We ran HSE06 ΔSCF on r²SCAN+rVV10 geometries on a C atom (bonded to 3 H and C; 1.1 Å above the adsorbate-free surface's top heavy atom; one of 2 alike) of intact adsorbed SiH2(NEt2)2 on dehydrated amorphous SiO2 surface exposing strained silicon atoms and bearing 1.4 free OH groups per square nanometer (surface concentration Γ = 0.69 nm⁻²) (remark: not checked against measurements; one small patch, and a learned potential made the glass; the surface is metastable, as it has a lower form; at best metastable, as a reacted form is lower) and found that its core-level C 1s binding-energy shift (relative to C bonded to 3 H and C in gaseous SiH2(NEt2)2) is 0.50 eV. When a C atom (bonded to 3 H and Si) of intact adsorbed SiMeCl3 on 0.25 ML O(hcp)/Ru(0001)-(2×2) (surface concentration Γ = 0.99 nm⁻²) is calculated with r²SCAN ΔSCF on r²SCAN+rVV10 geometries (remark: not checked against measurements; at best metastable, as a reacted form is lower), the core-level C 1s binding-energy shift (relative to C bonded to 3 H and Si in gaseous SiMeCl3, after adding the adsorbate-free surface's work function) is -0.93 eV, the initial-state part of the C 1s shift (relative to C bonded to 3 H and Si in gaseous SiMeCl3, after adding the adsorbate-free surface's work function) is 0.60 eV and the final-state (screening) part of the C 1s shift (relative to C bonded to 3 H and Si in gaseous SiMeCl3, after adding the adsorbate-free surface's work function) is -1.53 eV. We ran r²SCAN ΔSCF on r²SCAN+rVV10 geometries on a C atom (in C4H12NSi; bonded to 2 H, N and C; one of 2 alike) of the adsorbed product of the step SiH2(NEt2)2 → SiH2(NEt2)* + NEt2* on unfunctionalized (10-10) face of ZnO in the wurtzite structure (surface concentration Γ = 0.75 nm⁻²) (remark: not checked against measurements; the product may have lower forms) and found that its core-level C 1s binding-energy shift (relative to C bonded to 2 H, N and C in gaseous SiH2(NEt2)2) is 0.21 eV, its initial-state part of the C 1s shift (relative to C bonded to 2 H, N and C in gaseous SiH2(NEt2)2) is 1.47 eV and its final-state (screening) part of the C 1s shift (relative to C bonded to 2 H, N and C in gaseous SiH2(NEt2)2) is -1.26 eV. When a C atom (in a molecule with no bond to the surface; bonded to 2 H and 2 C) of intact adsorbed EtCOOH on α-Al2O3 (0001) (hydroxylated, bridging OH: 15.3 nm⁻²) (surface concentration Γ = 0.73 nm⁻²) is calculated with HSE06 ΔSCF on r²SCAN+rVV10 geometries (remark: not checked against measurements), the core-level C 1s binding-energy shift (relative to C bonded to 2 H and 2 C in gaseous EtCOOH) is -1.10 eV. When a C atom (bonded to 3 C, and to Rh of the surface) of intact adsorbed Pt(MeCp)Me3 on pristine rhodium (111) substrate (surface concentration Γ = 1.01 nm⁻²) is calculated with PBEsol ΔSCF on r²SCAN+rVV10 geometries (remark: not checked against measurements; partly dissociated, with a bond stretched by over 18%), the core-level C 1s binding-energy shift (relative to C bonded to 3 C and Pt in gaseous Pt(MeCp)Me3, after adding the adsorbate-free surface's work function) is -1.58 eV. We ran r²SCAN ΔSCF on r²SCAN+rVV10 geometries on a C atom (in C8H12Pt; bonded to H and 2 C, and to N of the surface) of reacted Pt(MeCp)Me3 (split into C9H15Pt (on N and Si) and H (on N)) on pristine (0001) facet of β-phase Si3N4 (surface concentration Γ = 0.67 nm⁻²) (remark: not checked against measurements; the surface is metastable, as it has a lower form; other products may be lower) and found that its core-level C 1s binding-energy shift (relative to C bonded to H, 2 C and Pt in gaseous Pt(MeCp)Me3, C-C 1.43 Å, C-Pt 2.33 Å) is 1.60 eV, its initial-state part of the C 1s shift (relative to C bonded to H, 2 C and Pt in gaseous Pt(MeCp)Me3, C-C 1.43 Å, C-Pt 2.33 Å) is 2.33 eV and its final-state (screening) part of the C 1s shift (relative to C bonded to H, 2 C and Pt in gaseous Pt(MeCp)Me3, C-C 1.43 Å, C-Pt 2.33 Å) is -0.73 eV. We ran HSE06 ΔSCF on r²SCAN+rVV10 geometries on a C atom (bonded to O and Co; one of 5 alike) of intact adsorbed dicobalt hexacarbonyl tert-butylacetylene on bare monoclinic ZrO2(-111) (coverage 0.75 per nm²) (remark: not checked against measurements; at best metastable, as a reacted form is lower; less sure, as electrons probably drifted into a level that the hole pulls down) and found that its core-level C 1s binding-energy shift (relative to C bonded to O and Co in gaseous CCTBA, a mean over 6 such atoms) is -1.21 eV. When a Cl dopant on a C site paired with a C monovacancy in 4H-SiC (4H polytype, charge +3, on the C site with 4 Si at 1.89 Å and the C site with 4 Si at 1.88 to 1.90 Å, atom: C with 4 Si at 1.82 to 1.91 Å, 3.1 Å from the defect) is calculated with r²SCAN ΔSCF (remark: such values missed their lab check), the core-level C 1s binding-energy shift (relative to the same site in the perfect crystal) is 1.45 eV, the core-level C 1s binding-energy shift (relative to the mean over C's sites in the perfect crystal) is 1.42 eV, the initial-state part of the C 1s shift (relative to the same site in the perfect crystal) is 1.54 eV and the final-state (screening) part of the C 1s shift (relative to the same site in the perfect crystal) is -0.09 eV.